Calculated properties

Q: What does TASK give for Lu_Mo in rocksaline MgMoN2 (1 in every 8 substituted) (remark: doubtful)?
A: The net spin moment of the cell is 1.08 μB.

Q: What does PBEsol give for Mn substituting for Pb in PbSe2 (space group I4/mcm) (1 in 8)?
A: The net spin moment of the cell is 5.002 μB and the largest spin moment on one atom is 4.160 μB.

Q: What does TASK give for Ge_B in low-pressure Mg3BN3 (16.7% Ge-doped)?
A: The net spin moment of the cell is 1.022 μB and the largest spin moment on one atom is 0.254 μB.

Q: What does DD-r2SCANH give for Al substituting for Zn (4-fold site) in LaZn3N3 (space group P63/mmc) (1 in 18) (remark: doubtful)?
A: The net spin moment of the cell is 0.999 μB.

Task: estimate the LDA+U result for As_O (site 1 of 4) in Ba2ZnO3 (space group C2/c) (1 in every 12 substituted) (remark: doubtful: the moment doesn't fit the electron count, so bands are partly filled on this k-mesh).
Answer: net spin moment of the cell 0.501 μB and largest spin moment on one atom 0.151 μB

Task: estimate the vdW-DF-cx result for Pt substituting for Rh in a sheet of RhAlCl6 (1 in 4).
Answer: net spin moment of the cell 1 μB and largest spin moment on one atom 0.486 μB

Task: estimate the r2SCAN result for Sb substituting for S (6-fold site) in Mg6ZrS8 (space group I4/mmm) (1 in 16) (remark: doubtful).
Answer: net spin moment of the cell 0.352 μB and largest spin moment on one atom 0.095 μB

Task: estimate the LDA result for Br_Te in stannite Cu2CdSiTe4 (space group I-42m) (1 in every 16 substituted) (remark: doubtful: the moment doesn't fit the electron count, so bands are partly filled on this k-mesh).
Answer: net spin moment of the cell 0.781 μB and largest spin moment on one atom 0.134 μB

Q: What does LDA give for Cd substituting for Li (site 2 of 2) in CsLi2YBr6 (space group P1) (1 in 6)?
A: The net spin moment of the cell is 1 μB and the largest spin moment on one atom is 0.519 μB.

Task: estimate the HSE06+D3(BJ) result for vanadium replacing Mo (next to 3 S and 3 Se) in W2Mo2S5Se3 (space group Cm) (1 in every 4 substituted) (remark: doubtful).
Answer: net spin moment of the cell 0.500 μB and largest spin moment on one atom 0.772 μB

Task: estimate the r2SCAN+D3(BJ)-ATM result for V_Zn⁰ (next to 2 S and 2 Se) in Cd3Zn3S4Se2 (space group P-4m2) (supercell size: 24 atoms) (remark: doubtful: the moment doesn't fit the electron count, so bands are partly filled on this k-mesh).
Answer: net spin moment of the cell 1.051 μB and largest spin moment on one atom 0.289 μB

Task: estimate the PBEsol+SOC result for a neutral Ar interstitial in ZrVI6 (space group P-31m) (24-atom cell) (remark: not the ground state; doubtful: the moment doesn't fit the electron count, so bands are partly filled on this k-mesh).
Answer: net spin moment of the cell 8.801 μB, largest spin moment on one atom 2.375 μB and largest orbital moment on one atom, in size 0.022 μB

Q: What does AK13 give for V_Cd⁰ (site 3 of 5) in MgCd5S6 (space group P3m1) (supercell size: 48 atoms)?
A: The net spin moment of the cell is 1.926 μB and the largest spin moment on one atom is 0.315 μB.

Task: estimate the r2SCAN+rVV10 result for P_i⁰ in CsK2ScP2O8 (space group P-3m1) (supercell size: 28 atoms).
Answer: net spin moment of the cell 1 μB and largest spin moment on one atom 0.181 μB

Q: What does PBEsol give for In_Si in SiWO5 (space group C2/c) (1 in every 4 substituted)?
A: The net spin moment of the cell is 1 μB and the largest spin moment on one atom is 0.102 μB.

Q: What does PBEsol give for a neutral O vacancy (site 1 of 2) in TaO2F (space group Imma) (32-atom cell) (remark: doubtful: the cell isn't fully relaxed)?
A: The net spin moment of the cell is 0.974 μB and the largest spin moment on one atom is 0.050 μB.

Task: estimate the vdW-DF result for Ga_As⁰ (site 4 of 4) in GaAl6P3As4 (space group Imm2) (supercell size: 28 atoms) (remark: doubtful: the moment doesn't fit the electron count, so bands are partly filled on this k-mesh).
Answer: net spin moment of the cell 1 μB and largest spin moment on one atom 0.333 μB

Task: estimate the vdW-DF-C09 result for H_O in tetragonal LaVO4 (space group I41/amd) (12.5% H-doped).
Answer: net spin moment of the cell 1 μB and largest spin moment on one atom 0.847 μB

Q: What does WC give for V_Sb⁰ in K2NaSbO4 (space group I-4) (supercell size: 32 atoms)?
A: The net spin moment of the cell is 5 μB and the largest spin moment on one atom is 1.220 μB.

Q: What does r2SCAN give for V_As⁰ (4-fold site) in NaBe4As3 (space group R-3m) (supercell size: 32 atoms)?
A: The net spin moment of the cell is 0.997 μB and the largest spin moment on one atom is 0.166 μB.

Task: estimate the PBEsol result for vanadium replacing Se in Li4SeO5 (space group C2/c) (1 in every 4 substituted).
Answer: net spin moment of the cell 0.935 μB and largest spin moment on one atom 0.132 μB

Task: estimate the r2SCAN result for V_In⁰ (site 1 of 3) in a sheet of In7GaSe8 (supercell size: 32 atoms) (remark: doubtful).
Answer: net spin moment of the cell 0.333 μB and largest spin moment on one atom 0.045 μB

Task: estimate the r2SCAN+rVV10 result for Te_Br in RbBrCl2 (space group R-3m) (1 in every 12 substituted).
Answer: net spin moment of the cell 1 μB and largest spin moment on one atom 0.414 μB

Q: What does PBEsol give for V_N⁰ in K2NaAg3C6N6 (space group P-31m) (supercell size: 36 atoms)?
A: The net spin moment of the cell is 3 μB.

Q: What does r2SCAN give for Bi_Ge in wurtzite-derived MgGeN2 (1 in every 8 substituted)?
A: The net spin moment of the cell is 1 μB and the largest spin moment on one atom is 0.234 μB.

Q: What does PBEsol give for Mn_Li in lithium niobite (LiNbO2) (1 in every 8 substituted)?
A: The net spin moment of the cell is 4 μB and the largest spin moment on one atom is 3.870 μB.

Task: estimate the r2SCAN result for Rh substituting for Hf in monoclinic HfO2 (space group P21/c) (1 in 8).
Answer: net spin moment of the cell 1 μB and largest spin moment on one atom 0.505 μB

Task: estimate the SCAN result for Ge substituting for Sb (site 2 of 2) in Al2PSb (space group R3m) (1 in 8) (remark: doubtful).
Answer: net spin moment of the cell 0.362 μB and largest spin moment on one atom 0.043 μB

Task: estimate the AM05 result for P_Se in MgAl2Se4 (space group P-42m) (1 in every 16 substituted).
Answer: net spin moment of the cell 0.998 μB and largest spin moment on one atom 0.316 μB

Task: estimate the WC result for Ga_As⁰ (site 7 of 8) in GaAl3As4 (space group P3m1) (supercell size: 64 atoms).
Answer: net spin moment of the cell 0.081 μB and largest spin moment on one atom 0.010 μB

Task: estimate the r2SCAN result for Ni substituting for Cu in orthorhombic CuGeO3 (space group Pmma) (1 in 6) (remark: not the ground state).
Answer: net spin moment of the cell 7 μB and largest spin moment on one atom 1.695 μB

Q: What does rVV10 give for Ge substituting for N (next to 1 C) in CuC2N3 (space group Cmcm) (1 in 24)?
A: The net spin moment of the cell is 1 μB and the largest spin moment on one atom is 0.093 μB.